* PdS2 (space group Pbca), Rh substituting for Pd, 1 in 8: LDA electronic density of states near the Fermi level (within about 0.4 eV) 0.579 states/eV per atom